First-principles data

(100) NiIn<sub>3</sub> surface (space group P4<sub>2</sub>/mnm, No. 136), 6.8-Å-thick slab | vdW-DF-cx (remark: doubtful: it includes the strain energy of another functional's geometry) | surface energy σ 1.0 J/m2
PtPdCu2 (space group Fm-3m), (110) surface, 4.2 Å film | r2SCAN+SOC | surface energy σ 1.7 J/m2
(10-11) HfNi<sub>6</sub>Ge<sub>6</sub> surface (space group P6/mmm, No. 191), 3.8-Å-thick slab | PET-OMat-S (machine-learned potential) | surface energy σ 1.1 J/m2
(100) Pt<sub>2</sub>CuIn surface (space group I4/mmm, No. 139), 6.0-Å-thick slab | PBEsol | surface energy σ 1.7 J/m2